DFT results

Compound, Functional, Remark, Result
MoO2(CH3)Cl* + H* → MoO2Cl* + CH4* on Mo(110), harmonic transition-state theory on rev-vdW-DF2, "this method missed its lab check on barriers; the saddle is only one stage's, and another may be higher; DFT didn't follow the whole path", "log10 of the forward rate constant in s⁻¹ (200 °C, per site at unit coverages) 3.2; log10 of the forward rate constant in s⁻¹ (300 °C, per site at unit coverages) 5.0; log10 of the forward rate constant in s⁻¹ (400 °C, per site at unit coverages) 6.4; log10 of the backward rate constant in s⁻¹ (300 °C, per site at unit coverages) 5.9"
formation of cyclo[C(CH2CH3)CH2CH2CH2CH2CH2]* and H* from cyclo[CH(CH2CH3)CH2CH2CH2CH2CH2]* on the Ru(10-11) facet, harmonic transition-state theory on rev-vdW-DF2, this method missed its lab check on barriers, "log10 of the forward rate constant in s⁻¹ (200 °C) 4.6; log10 of the forward rate constant in s⁻¹ (300 °C) 5.9; log10 of the forward rate constant in s⁻¹ (400 °C) 6.9; log10 of the backward rate constant in s⁻¹ (300 °C, per site at unit coverages) 5.5; log10 of the reaction probability per collision from the gas (300 °C) -2.1"
Rh(CH2CHCH2)(CO)2(ads) → Rh(CH2CHCH2)(CO)(ads) + CO(ads) on Rh(211), harmonic transition-state theory on RPBE//rev-vdW-DF2, -, "log10 of the forward rate constant in s⁻¹ (200 °C) 12.7; log10 of the forward rate constant in s⁻¹ (300 °C) 12.8; log10 of the forward rate constant in s⁻¹ (400 °C) 12.9; log10 of the backward rate constant in s⁻¹ (300 °C, per site at unit coverages) 8.2; log10 of the reaction probability per collision from the gas (300 °C) 0.0"